DFT results

r2SCAN on HSE06 geometries run on diamond cubic Si [Fd-3m], C on Si's site next to N on Si's site, charge 0, spin 1/2, about C3v symmetry, nucleus: Si with 4 Si at 2.35 to 2.36 Å, 6.14 Å from the atom with the most spin, mean of 3 alike (remark: sensitive to the k-mesh; the isotropic part lacks core polarization) finished: ²⁹Si isotropic hyperfine coupling constant = -5.12 MHz, anisotropic ²⁹Si hyperfine constant b (A∥ = a + 2b) = -1.34 MHz